r²SCAN+U+rVV10 predicts that RbCo2ScBr8 (C2/m) has a NN Co–Br separation of 2.35 Å, a NN Sc–Br separation of 2.62 Å and a NN Rb–Br separation of 3.45 Å.
r2SCAN predicts that BaMgRh2 (R-3m) has a NN Mg–Rh separation of 2.65 Å and a NN Ba–Rh separation of 2.90 Å.